Computed values

When Al2Ru(100) (space group Fddd, no. 70) (slab thickness = 5.9 Å) is calculated with r²SCAN, the surface energy is 2.6 J m-2.
We ran GGA-PBEsol on Cu on the Cr site in SnCrO2 (space group P63/mmc, no. 194) (1 out of 8) and found that its max. atomic spin moment m_s is 2.545 μB.
We ran HSE on Mo2VNbF12 (space group I4/mmm, no. 139) (remark: not the ground state) and found that its net magnetic moment μ is 0.5 μB/atom.
We ran r²SCAN on neutral C at an interstitial site in Al3RuHf2 (space group R-3m, no. 166) (supercell size: 24 atoms) and found that its largest displacement magnitude among host-lattice atoms is 0.421 Å.
When Mn2PbCl6(11-20) (space group P-31m, no. 162) (slab thickness = 12.9 Å) is calculated with r²SCAN, the E_vac − E_CBM is 3.6 eV.
When GaNiTlF6(11-20) (space group P312, no. 149) (slab thickness = 10.4 Å) is calculated with r²SCAN, the net magnetic moment μ is 0.2 μB/atom.
When RhGa4Al (space group I4/mcm) is calculated with SCAN, the density of electronic states g(E) within roughly 0.4 eV on either side of the Fermi level is 0.344 states/eV per atom.
When MoTa2O6 (space group C2/m, no. 12) is calculated with r²SCAN, the net magnetic moment μ is 0.4 μB/atom.